Simulation summary

Q: What does PBEsol give for GaNiAu2 (I4/mmm, no. 139)?
A: The DOS near EF (about ±0.4 eV) is 0.512 states/eV per atom, the Voigt–Reuss–Hill shear modulus is 24.46 GPa, the Hill Young's modulus EH is 70.00 GPa, the elastic constant C11 is 221.5 GPa, the elastic constant C12 is 123.9 GPa and the elastic constant C13 is 165.7 GPa.

Task: estimate the r2SCAN result for Ru2TiTa (Pccm, no. 49) (m/n superlattice, m = 2, n = 2).
Answer: DOS near EF (about ±0.4 eV) 0.687 states/eV per atom

Task: estimate the PBEsol result for NiRhMo2 (Pmmn, no. 59).
Answer: DOS near EF (about ±0.4 eV) 0.726 states/eV per atom

Q: What does v2-sregTM give for SnCo2Ca2Si (P2_1/m, no. 11) (m/n superlattice, m = 2, n = 2)?
A: The DOS near EF (about ±0.4 eV) is 0.711 states/eV per atom.

Q: What does rMS-RPBEl give for RuSi2 (P4/mmm, no. 123)?
A: The DOS near EF (about ±0.4 eV) is 0.280 states/eV per atom.

Task: estimate the PBEsol result for Pt2SrSb2 (P4/nmm, no. 129).
Answer: DOS near EF (about ±0.4 eV) 0.480 states/eV per atom

Task: estimate the rMS-RPBEl result for Pt2CuAl3 (Cmmm).
Answer: DOS near EF (about ±0.4 eV) 0.233 states/eV per atom

Task: estimate the r2SCAN result for V6GaNi (Pm-3) (1 + 1 superlattice).
Answer: DOS near EF (about ±0.4 eV) 1.114 states/eV per atom, spin polarization near the Fermi level 16.88 % and maximum atom-resolved spin moment 0.377 μ_B

Task: estimate the LDA result for Ag2CuNi (Cmmm) (1 + 1 superlattice).
Answer: DOS near EF (about ±0.4 eV) 0.674 states/eV per atom

Q: What does r2SCAN give for Al3CuTiSc (P-6m2, no. 187) (m/n superlattice, m = 2, n = 2)?
A: The DOS near EF (about ±0.4 eV) is 0.542 states/eV per atom.

Q: What does HSE06 give for Al2ZnV (I-4m2, no. 119)?
A: The DOS near EF (about ±0.4 eV) is 0.358 states/eV per atom.

Task: estimate the r2SCAN result for BiIn2CuPd (P3m1, no. 156).
Answer: DOS near EF (about ±0.4 eV) 0.375 states/eV per atom

Task: estimate the BLYP result for AgAuCu4 (C2/m) (2 + 2 superlattice).
Answer: DOS near EF (about ±0.4 eV) 0.273 states/eV per atom

Q: What does TASK give for HfTiFe4Al2 (P4/nmm) (2 + 2 superlattice) (remark: doubtful)?
A: The DOS near EF (about ±0.4 eV) is 0.831 states/eV per atom, the spin polarization near the Fermi level is -48.07 % and the maximum atom-resolved spin moment is 2.456 μ_B.

Q: What does r2SCAN give for Al2InGd (P4/mmm, no. 123)?
A: The DOS near EF (about ±0.4 eV) is 0.344 states/eV per atom, the spin polarization near the Fermi level is -15.64 % and the maximum atom-resolved spin moment is 6.840 μ_B.

Task: estimate the r2SCAN result for SnCr3 (P6_3/mmc, no. 194).
Answer: DOS near EF (about ±0.4 eV) 0.928 states/eV per atom

Q: What does LDA give for CdNiPtTi (I-4m2, no. 119)?
A: The DOS near EF (about ±0.4 eV) is 0.781 states/eV per atom.

Q: What does SCAN+rVV10 give for BiIn (P2_1/m, no. 11) (m/n superlattice, m = 4, n = 4) (remark: doubtful)?
A: The DOS near EF (about ±0.4 eV) is 0.395 states/eV per atom.

Q: What does HSE06 give for AlB2 (P6/mmm)?
A: The DOS near EF (about ±0.4 eV) is 0.108 states/eV per atom.

Task: estimate the LDA result for Mn2Ca2SbAsH2 (P4mm, no. 99) (m/n superlattice, m = 1, n = 1) (remark: not the ground state).
Answer: DOS near EF (about ±0.4 eV) 0.434 states/eV per atom, spin polarization near the Fermi level -20.20 % and maximum atom-resolved spin moment 1.849 μ_B

Task: estimate the r2SCAN+rVV10 result for CuNiLaNaAs2 (P3m1, no. 156) (m/n superlattice, m = 1, n = 1).
Answer: DOS near EF (about ±0.4 eV) 0.526 states/eV per atom

Q: What does OFR2 give for Ga6CdLiCa2 (P-4m2, no. 115) (m/n superlattice, m = 1, n = 1)?
A: The DOS near EF (about ±0.4 eV) is 0.302 states/eV per atom.

Q: What does r2SCAN+rVV10 give for Ag4Au2PtNi (Pm, no. 6) (m/n superlattice, m = 1, n = 1)?
A: The DOS near EF (about ±0.4 eV) is 0.528 states/eV per atom.

Task: estimate the PBEsol result for Fe2NiCo (Imm2, no. 44) (remark: doubtful).
Answer: DOS near EF (about ±0.4 eV) 1.378 states/eV per atom